{"formula": "Co2AgNi", "sg": "P4/mmm, tetragonal", "xc": "PBEsol", "E_f [eV/atom]": 0.33}
{"formula": "Ag8Al3Ga3", "sg": "Pm, monoclinic", "case": "Pm chemical order, 42% hetero-pairs", "xc": "rMS-RPBEl", "remark": "doubtful: it includes the strain energy of another functional's geometry", "E_f [eV/atom]": -0.06}